Computed values

formula & space group & method & result \\
\hline
Pd3Au2In8 & Cmmm & r²SCAN & V$_{zz}$(Au) 5.31 ×10²¹ V/m²; η of the EFG at Au 0.13; modulus of the gold nuclear quadrupole coupling e²Qq/h 70.3 MHz; highest NQR transition frequency for Au 35.2 MHz \\
Sc$_4$RuIr & P4/mmm & r²SCAN & modulus of the iridium nuclear quadrupole coupling e²Qq/h 100 MHz; highest NQR transition frequency for Ir 50.0 MHz \\
Au$_2$GaBi & Pmmn & r²SCAN & universal elastic anisotropy index 1.6 \\
Rb2U2TiS6 & C2/m & HSE06 & calculated direct band gap 0.62 eV \\